pristine Cu2O(111), surface Cu atom (bonded to 2 O, and to C and Mo of the adsorbate; 0.8 Å below the adsorbate-free surface's top heavy atom) beside intact adsorbed Mo(CO)6, surface coverage 0.81 nm⁻² by r2SCAN+rVV10 (remark: another termination may be more stable; the surface is metastable, as it has a lower form; partly dissociated, with a bond stretched by over 18%; includes a rearrangement of the slab; a bond of the surface opens) -> shortest bond length Cu-O 1.91 Å, longest bond length Cu-O 2.11 Å, bond length Cu-C (to the adsorbate) 2.34 Å, bond length Cu-Mo (to the adsorbate) 2.91 Å